compound & space group & case & method & remark & result \\
\hline
Li$_3$IrH$_6$ & Pnma & holes & r2SCAN with spin–orbit coupling & The holes are so heavy that they may hop rather than move in bands, which the calculation assumes & S (900 K, doping 1e+18 cm⁻³) 877 μV/K; S (900 K, doping 1e+19 cm⁻³) 679 μV/K; S (900 K, doping 1e+20 cm⁻³) 480 μV/K; S (900 K, doping 1e+21 cm⁻³) 280 μV/K \\
MgHgSe2 & Cm & - & HSE06 with spin–orbit coupling & - & intrinsic electrical conductivity in the most conductive direction divided by the relaxation time at 900 K 0.00087 ×10¹⁸ per Ω m s; intrinsic conductivity per relaxation time σ/τ at 900 K along the second most conductive axis 0.00066 ×10¹⁸ per Ω m s; intrinsic conductivity per relaxation time σ/τ at 900 K along the least conductive axis 0.00062 ×10¹⁸ per Ω m s \\
C$_4$H$_5$FO$_2$ & P2$_1$/c & - & r2SCAN+rVV10 & - & ω$_{max}$ 3400 cm^-1; arithmetic mean of the phonon frequencies 1084 cm^-1; Debye temp. (from avg. phonon frequency) 2079 K; largest phonon DOS gap 1276 cm^-1; ZPE 201.6 meV/atom; mass-specific isochoric heat capacity at 298 K 1.19 J/g·K \\
SrTiGe$_2$O$_7$ & C2 & mobile electrons & HSE06 with spin–orbit coupling & The electrons are so heavy that they may hop rather than move in bands, which the calculation assumes & S (900 K, doping 1e+18 cm⁻³) -821 μV/K; S (900 K, doping 1e+19 cm⁻³) -623 μV/K; S (900 K, doping 1e+20 cm⁻³) -424 μV/K; S (900 K, doping 1e+21 cm⁻³) -223 μV/K \\
RuPSe & P21/c & - & r2SCAN with spin–orbit coupling & The undoped crystal's own electrons and holes change the coefficient by 10 μV/K or more up to 10¹⁹ per cm³ at 600 K and up to 10²⁰ at 900 K, and the second set's often at heavier doping and lower temperature too. Those values hang on the gap, and on giving electrons and holes the same relaxation time. r2SCAN usually makes a gap too narrow. HSE06 gives these bands a gap of 0.81 eV & thermopower S (undoped, best-conducting direction, 300 K) 290 μV/K; thermopower S (undoped, best-conducting direction, 600 K) 166 μV/K; thermopower S (undoped, best-conducting direction, 900 K) 101 μV/K; undoped Seebeck coefficient along the second-best conducting direction at room temperature -160 μV/K; undoped Seebeck coefficient along the second-best conducting direction at 600 K -83 μV/K; undoped Seebeck coefficient along the second-best conducting direction at 900 K -22 μV/K \\
β-La2WO6 & P212121 & electrons & HSE06 & The electrons are so heavy that they may hop rather than move in bands, which the calculation assumes & maximum power factor divided by relaxation time at room temperature 3.9 ×10¹⁰ W/(m K² s); maximum power factor divided by relaxation time at 600 K 3.7 ×10¹⁰ W/(m K² s); maximum power factor divided by relaxation time at 900 K 3.6 ×10¹⁰ W/(m K² s) \\
Zn$_2$MnTa$_2$O$_8$ & C2/c & - & r2SCAN+U & - & ω$_{max}$ 850 cm^-1; arithmetic mean of the phonon frequencies 347 cm^-1; Debye temp. (from avg. phonon frequency) 665 K; largest phonon DOS gap 49 cm^-1; ZPE 64.5 meV/atom; mass-specific isochoric heat capacity at 298 K 0.371 J/g·K \\
YScN$_2$ & P4/mmm & holes & r2SCAN with spin–orbit coupling & The undoped crystal's own electrons and holes change the coefficient by 10 μV/K or more up to 10¹⁹ per cm³ at 600 K and up to 10¹⁹ at 900 K, and the second set's often at heavier doping and lower temperature too. Those values, of which some even have their sign reversed, hang on the gap, and on giving electrons and holes the same relaxation time. r2SCAN usually makes a gap too narrow. HSE06 gives these bands a gap of 0.97 eV & maximum power factor divided by relaxation time at room temperature 10 ×10¹⁰ W/(m K² s); maximum power factor divided by relaxation time at 600 K 36 ×10¹⁰ W/(m K² s); maximum power factor divided by relaxation time at 900 K 79 ×10¹⁰ W/(m K² s) \\